DFT results

We ran r2SCAN+rVV10 on the etch step (*Si)SiH2F → *SiH + SiHF(g) (SiHF leaving) on Si(111) with one H on each top Si atom (1.15 nm² supercell) (remark: the saddle covers only part of the step; the saddle may be that of another motion) and found that its ZPE correction to the activation energy is -0.09 eV.
We ran r2SCAN+rVV10 on the etch step (*O)3Si(OH) + HF(g) → (*O)3SiF + H2O(g) (HF replacing OH, with a neighbouring group of the surface as the proton's relay) on α-quartz SiO2(10-10) with 7.6 vicinal silanols per nm² (cell area 1.31 nm²) and found that its change in zero-point energy from the adsorbed reactant to the transition state is 0.00 eV, its ZPE correction to E_TS (referenced to the separated reactants) is 0.08 eV, its ΔE_ZPE of adsorption into the pre-reaction state is 0.08 eV and its ZPE contribution to the overall reaction energy (reactants and products both separated) is -0.01 eV.
When the etch step H2O2(g) → H2O (near the surface, with no covalent bond to it) + O (on its neighbour Si and the site's own Ge), with the surface's Si-Ge (the named bond) parted (the first reaction of H2O2 near the Ge-Si dimer bond of (*Ge)2(*SiH)GeH) on Si0.5Ge0.5(100) 2×1 with a single H bonded to each dimer atom (1.22 nm² supercell) is calculated with r2SCAN+rVV10 (remark: one random arrangement of the alloy), the ZPVE correction to the activation barrier from the adsorbed state is -0.05 eV, the ZPE(TS) − ZPE(separated reactants) is -0.01 eV, the ZPE correction to E_ads before reaction is 0.03 eV and the ZPE correction to the reaction energy (separated reactants → product) is 0.04 eV.